Computed values

| formula | symmetry | functional | single-crystal elastic constant C11 [GPa] | single-crystal elastic constant C12 [GPa] | single-crystal elastic constant C13 [GPa] | single-crystal elastic constant C33 [GPa] | single-crystal elastic constant C44 [GPa] | single-crystal elastic constant C66 [GPa] |
|---|---|---|---|---|---|---|---|---|
| HfZr₂Ni₄Sb₄ | I4̄2m | DFT (r2SCAN) | 223 | 68.6 | 67.7 | 215 | 63.4 | 69.9 |